Co4NiSi10 (space group C2/m, No. 12), uniaxially strained by -1.6% along [001] / GGA-PBE / largest Si–ligand distance in the first coordination shell 2.707 angstrom / mean transverse strain ε_trans 0.599 %
MnS2 (space group Pnnm, No. 58), +3% (001) biaxial strain / GGA-PBE / unit cell dimension a 4.821 angstrom / unit-cell parameter b 5.730 angstrom / c-axis lattice parameter 3.227 angstrom / volumetric mass density 4.436 g/cm^3 / mean NN distance 2.296 angstrom / shortest bond length from S to its first coordination sphere 2.296 angstrom; vs lab value: unstrained MnS2 (hauerite, Pa-3): density 3.46 g/cm³ (specific gravity)
β-NaFeO2-type MgSiN2 / HSE06@PBE / calculated electronic band gap 5.49 eV; vs lab value: band gap 5.6 eV (X-ray emission and absorption)
Sc3InN4 (space group P2_1/m, No. 11) / GGA-PBE / calculated smallest direct gap 0.957 eV
layered double perovskite BaLaCo2O6 / AM05 / near-Fermi-level density of states (DOS, window half-width ≈ 0.2 eV) 0.834 states/eV per atom / spin polarization near E_F -76.01 % / largest atomic spin magnetic moment 1.760 μB
Mn3IrN (space group Pm-3m, No. 221), -0.5% (001) biaxial strain / GGA-PBEsol (remark: doubtful) / calculated electronic band gap 0.00 eV
Ti2CGe MAX phase, uniaxially strained by +1% along [0001] / GGA-PBEsol / E_strained − E_unstrained 0.764 meV/atom / uniaxial normal stress (compression negative) 2.485 GPa
InGa3SeS3 (space group P3m1, No. 156), -0.8% (0001) biaxial strain / DFT-LDA / E_strained − E_unstrained 1.203 meV/atom / average in-plane stress (tensile positive) -1.044 GPa
PbO (space group Pmn21), -1.6% biaxial strain in the (010) plane / rev-vdW-DF2 (remark: without LO-TO splitting) / maximum zone-center phonon frequency (no LO-TO splitting) 408 cm^-1
h-BN (space group P6_3/mmc, No. 194), under 2 GPa / GW (G0W0 from LDA) / calculated electronic band gap 4.66 eV; vs lab value: BN (hexagonal, P63/mmc) at ambient pressure: band gap 6.4 eV (approximate)
antiperovskite Li3OCl, +0.75% (111) biaxial strain / GGA-PBE / E_strained − E_unstrained 0.557 meV/atom / average in-plane stress (tensile positive) 0.970 GPa
SnBiSbTe4, freestanding sheet / DFT-LDA / ionization energy 5.15 eV